## Cu2Sb-type MnAlGe (space group P4/nmm), Sb substituting for Al, 1 in 8
GGA-PBEsol results
density of electronic states g(E) within roughly 0.4 eV on either side of the Fermi level: 0.603 states/eV per atom
near-EF spin polarization: -47.88 %
net μ_spin per cell: 11.45 μB
maximum spin magnetic moment on a single atom: 1.598 μB

## Au2 Sn1 U1 (space group No. 166), Cu_Au defect, site fraction 1/16
GGA-PBEsol results
density of electronic states g(E) within roughly 0.4 eV on either side of the Fermi level: 1.684 states/eV per atom
near-EF spin polarization: 0.14 %
net μ_spin per cell: 0.112 μB
maximum spin magnetic moment on a single atom: 2.119 μB

## Cu5 O8 Zn1 (space group No. 216), neutral Zn_Cu defect (6-fold site), 28 atoms per supercell
r²SCAN+D4 results
density of electronic states g(E) within roughly 0.4 eV on either side of the Fermi level: 0.353 states/eV per atom
near-EF spin polarization: 59.66 %
net μ_spin per cell: 11.01 μB
maximum spin magnetic moment on a single atom: 0.970 μB

## In1 Mn1 S3 Ti1 (space group No. 63), neutral S_Ti defect, 36 atoms per supercell
r²SCAN results
remark: not the ground state; doubtful
density of electronic states g(E) within roughly 0.4 eV on either side of the Fermi level: 0.315 states/eV per atom
near-EF spin polarization: -57.11 %
net μ_spin per cell: 25.66 μB
maximum spin magnetic moment on a single atom: 4.060 μB

## Bi2 Sn1 Zn1 (space group No. 122)
DFT-LDA results
density of electronic states g(E) within roughly 0.4 eV on either side of the Fermi level: 0.146 states/eV per atom

## La1 P1 Pd2 Sb1 (space group No. 67)
r²SCAN+SOC results
density of electronic states g(E) within roughly 0.4 eV on either side of the Fermi level: 0.361 states/eV per atom

## Ba2 Cu1 Ga3 Ge4 (space group No. 21), Si_Ga defect (4-fold site), site fraction 1/9
SG4 results
density of electronic states g(E) within roughly 0.4 eV on either side of the Fermi level: 0.330 states/eV per atom

## ordered InAs₀.₂₅Sb₀.₇₅ (space group No. 2), neutral In_Sb defect (site 2 of 2), 32 atoms per supercell
GGA-PBEsol results
density of electronic states g(E) within roughly 0.4 eV on either side of the Fermi level: 0.500 states/eV per atom

## Mo2 Ta3 (space group No. 166), Ti_Ta defect (next to 7 Mo and 7 Ta), site fraction 1/21
HSE results
density of electronic states g(E) within roughly 0.4 eV on either side of the Fermi level: 0.653 states/eV per atom

## Al5 Rh1 Ti1 (space group No. 123), Ni_Rh defect, site fraction 1/4
r²SCAN results
density of electronic states g(E) within roughly 0.4 eV on either side of the Fermi level: 0.383 states/eV per atom

## Au4 Cu1 (space group No. 139)
HSE results
remark: doubtful: the k-mesh, or the interpolation on it, may be too coarse
density of electronic states g(E) within roughly 0.4 eV on either side of the Fermi level: 0.210 states/eV per atom

## Ni5 Sn1 (space group No. 155)
r²SCAN results
density of electronic states g(E) within roughly 0.4 eV on either side of the Fermi level: 1.121 states/eV per atom
near-EF spin polarization: -48.72 %
maximum spin magnetic moment on a single atom: 0.532 μB

## Al1 Mg6 Zn1 (space group No. 156), neutral Zn_Mg defect (site 2 of 2), 72 atoms per supercell
r²SCAN+D4 results
density of electronic states g(E) within roughly 0.4 eV on either side of the Fermi level: 0.364 states/eV per atom

## In1 Mg1 N1 Sc2 (space group No. 123)
WC results
density of electronic states g(E) within roughly 0.4 eV on either side of the Fermi level: 0.284 states/eV per atom

## RhPtSi (space group F-43m), Fe substituting for Pt, 1 in 8
r²SCAN+rVV10 results
density of electronic states g(E) within roughly 0.4 eV on either side of the Fermi level: 0.337 states/eV per atom
near-EF spin polarization: -17.15 %
net μ_spin per cell: 3.362 μB
maximum spin magnetic moment on a single atom: 3.032 μB

## GeSiC3 (space group Cm), neutral C vacancy (next to 3 C), 50-atom cell
GFN1-xTB (tight binding) results
density of electronic states g(E) within roughly 0.4 eV on either side of the Fermi level: 0.169 states/eV per atom